{"compound": "WMoTe4", "system": "sheet", "method": "GGA-PBEsol", "electron affinity (EA) [eV]": 3.74}
{"compound": "FeLaO₃", "space_group": "Pm3̄m, cubic", "method": "PBE+rVV10L", "remark": "doubtful: it includes the strain energy of another functional's geometry", "E − E(R3̄c) [meV/atom]": 20.87}
{"compound": "tetragonal FeBiO₃", "method": "GGA-PBEsol", "remark": "not the ground state", "ΔHf [eV atom⁻¹]": -1.23}
{"compound": "Mo₃TiN₂", "space_group": "Imm2, orthorhombic", "system": "(001) in-plane biaxial strain of +2%, no out-of-plane cell relaxation", "method": "DFT-LDA", "electronic density of states near the Fermi level (within about 0.2 eV) [states/eV per atom]": 0.405, "E(ε) − E(0) [meV/atom]": 21.38, "avg. in-plane stress (+ = tension) [GPa]": 13.90}